Computed values

Task: estimate the PET-OMAD-S (machine-learned potential) result for PdPt3SiGe3 (space group I4mm).
Answer: compression modulus 162 GPa

Task: estimate the PET-OMAD-S (machine-learned potential) result for CdZn5Te2SSe3 (space group Cm).
Answer: compression modulus 56 GPa

Task: estimate the PBEsol result for MgScInC2 (space group P-4m2).
Answer: compression modulus 87 GPa

Task: estimate the PET-OMAD-S (machine-learned potential) result for Nb₃C₂N (space group No. 182).
Answer: compression modulus 292 GPa

Q: What does SevenNet-l3i5+D3(BJ) (machine-learned potential) give for Bi₂SSeTe (space group No. 160)?
A: The compression modulus is 37 GPa.

Q: What does MACE-MPA-0 (machine-learned potential) give for Ti₅Ni₂PdSi₈ (space group No. 6)?
A: The compression modulus is 123 GPa.

Task: estimate the MACE-MPA-0 (machine-learned potential) result for PtCuGaAs (space group P3m1).
Answer: compression modulus 95 GPa

Task: estimate the EAM (force field) result for Ag₃PtAu₂ (space group No. 5).
Answer: compression modulus 150 GPa

Q: What does PBEsol give for ordered Cs₀.₇₅Rb₀.₂₅H (space group No. 221)?
A: The compression modulus is 11 GPa.

Q: What does PET-MAD-S 1.6 (machine-learned potential) give for ordered Hg₀.₇₅Zn₀.₂₅Se₀.₅Te₀.₂₅S₀.₂₅ (space group No. 6)?
A: The compression modulus is 48 GPa.

Q: What does PBEsol give for In₂B₃N₅ (space group No. 44)?
A: The compression modulus is 243 GPa.

Task: estimate the MACE-MPA-0 (machine-learned potential) result for ordered PtSi₀.₅Ge₀.₅ (space group No. 26).
Answer: compression modulus 166 GPa

Q: What does MACE-MPA-0 (machine-learned potential) give for SnGe₄Si₄C₃ (space group No. 8) (remark: doubtful: it relaxed to a cell whose proportions differ from the given one's by over 8%)?
A: The compression modulus is 88 GPa.

Task: estimate the GFN1-xTB (tight binding) result for InGaAl₄P₄As₂ (space group No. 5).
Answer: compression modulus 68 GPa

Q: What does MACE-MPA-0 (machine-learned potential) give for Ba₂SrSi₆ (space group No. 12)?
A: The compression modulus is 55 GPa.

Q: What does PBEsol give for BeGePAs (space group R3m)?
A: The compression modulus is 81 GPa.